Simulation summary

* Co5ZnGe3 [P6_3/mcm]: r2SCAN meta-GGA orbital-resolved DOS at E_F for Co 3d (eV⁻¹ per Co atom) 0.63, orbital-resolved DOS at E_F for Zn 3d (eV⁻¹ per Zn atom) 0.004, orbital-resolved DOS at E_F for Ge 4s (eV⁻¹ per Ge atom) 0.021, orbital-resolved DOS at E_F for Ge 4p (eV⁻¹ per Ge atom) 0.14
* EuPdAl4Si2 [P4/mmm]: r2SCAN meta-GGA orbital-resolved DOS at E_F for Eu 5d (eV⁻¹ per Eu atom) 0.27, orbital-resolved DOS at E_F for Eu 4f (eV⁻¹ per Eu atom) 0.25, orbital-resolved DOS at E_F for Pd 4d (eV⁻¹ per Pd atom) 0.043, orbital-resolved DOS at E_F for Al 3p (eV⁻¹ per Al atom) 0.14, orbital-resolved DOS at E_F for Si 3p (eV⁻¹ per Si atom) 0.18
* MnCrS4 [P2/m]: r2SCAN+rVV10 magnetic moment 0.85 μ_B/atom
* MgGa4Al3 [Pmma]: r2SCAN meta-GGA ε″ (interband, 3 eV) 5.3, ε″ (interband, 5 eV) 1.1
* 6H-PbI2 [P3m1]: r2SCAN+rVV10 occupation n_6s per Pb atom 2.0, band center ε_6s − E_VBM of occupied Pb states -6.92 eV, occupation n_6p per Pb atom 1.6, occupation n_5p per I atom 5.3, band center ε_5p − E_VBM of occupied I states -1.56 eV
* Cs3Mg2Br7 [I4/mmm]: r2SCAN+rVV10 ΔH_f -1.91 eV atom⁻¹
* CeHf3O8 [P-1]: r2SCAN meta-GGA B/G 1.93, v_l 4.92 km s⁻¹, transverse sound velocity 2.73 km s⁻¹, mean sound speed 3.04 km s⁻¹, Debye temperature θ_D 393 K, glass limit of κ_lat 1.1 W m⁻¹ K⁻¹
* Cs2Rb2P2O7 [C2/m]: r2SCAN meta-GGA effective electron mass at 20° to the a* axis 0.41 m_e, electron mass parallel to the b-axis 0.44 m_e, effective mass m_n* for electrons 20° away from the c axis 0.53 m_e
* Fr3KTe2 [P-4m2]: r2SCAN+rVV10 shifted to the HSE06 gap zero-frequency electronic refractive index 1.96, optical permittivity ε_opt 3.85, index of refraction n for 589 nm light 2.11, zero-frequency electronic birefringence Δn(0) 0.002, birefringence at 589 nm 0.004, energy at which direct absorption first reaches 1 per micrometre 2.69 eV
* Rb2SiOS2 [C2/m]: r2SCAN+rVV10 calculated lowest direct bandgap 3.97 eV
* Na2Li2MoO4 [P-1]: HSE06 hybrid DFT calculated band gap E_g 1.95 eV
* Mg3Sn(CO3)4 [R32]: r2SCAN meta-GGA average Bader volume of Mg 4.7 Å³, average Bader volume of Sn 18.1 Å³, average Bader volume of C 2.9 Å³, average Bader volume of O 13.8 Å³